DFT results

crystal  system  method  remark  initial-state Zn 1s core-level binding energy shift relative to the Zn average in the defect-free film [eV]  initial-state Zn 1s core-level shift (CLS) from the same atom's binding energy in the pristine structure [eV]
amorphous In-Zn oxide (In:Zn = 1:5)  Zn atom (bonded to 4 O; 3.79 Å from the defect) at an O vacancy holding one H (charge -1; as H on metal; the missing O was bonded to 4 Zn; nearest metals Zn at 1.7 Å, Zn at 1.8 Å, Zn at 1.9 Å, Zn at 2.1 Å and Zn at 3.2 Å)  r2SCAN  not checked against measurements; a learned potential made the glass; it may ionize in a larger cell; metals trap two of the electrons, and in HSE06 such forms are almost never as stable as charge +1; without the cell's charged background, about 0.2 eV higher per unit of positive charge; with the core hole its sign may differ  0.17  0.01
amorphous gallium zinc oxide with an atomic Ga:Zn ratio of 1:2  Zn atom (bonded to 5 O; to 4 O without the defect; 2.69 Å from the defect) at interstitial H (charge -1; as a hydroxyl; nearest metals Ga at 2.3 Å, Zn at 2.4 Å, Zn at 2.6 Å, Zn at 2.7 Å and Zn at 3.0 Å)  r2SCAN  not checked against measurements; a learned potential made the glass; metals trap two of the electrons, and in HSE06 such forms are almost never as stable as charge +1; includes a lasting rearrangement of the glass; without the cell's charged background, about 0.2 eV higher per unit of positive charge; with the core hole its sign may differ  0.07  0.08
amorphous indium zinc oxide with an atomic In:Zn ratio of 1:2  Zn atom (bonded to 4 O; 3.82 Å from the defect) at an O vacancy with one H 2.5 Å away (charge -1; as H on metal; the missing O was bonded to 1 In and 3 Zn; the metals nearest to the vacant site are In at 1.6 Å, Zn at 1.8 Å, Zn at 1.8 Å, Zn at 2.1 Å and In at 3.4 Å)  r2SCAN  not checked against measurements; a learned potential made the glass; it may ionize in a larger cell; metals trap two of the electrons, and in HSE06 such forms are almost never as stable as charge +1; without the cell's charged background, about 0.2 eV higher per unit of positive charge; with the core hole its sign may differ  0.15  0.15
amorphous InGaZnO_x (In/Ga/Zn molar ratio 1/1/4)  Zn atom (bonded to 5 O; 2.59 Å from the defect) at an O vacancy holding two H (charge +2; as one H on metal and a hydroxyl; the missing O was bonded to 2 In and 2 Zn; nearest metals In at 1.9 Å, Zn at 2.1 Å, Zn at 2.2 Å, Ga at 3.1 Å and In at 3.2 Å)  r2SCAN  not checked against measurements; a learned potential made the glass; without the cell's charged background, about 0.2 eV higher per unit of positive charge; with the core hole its sign may differ  0.31  0.20